First-principles data

| crystal | symmetry | theory | formation energy from the elements [eV/atom] |
|---|---|---|---|
| cubic copper (Cu) | Fm-3m | PBEsol | 0.00 |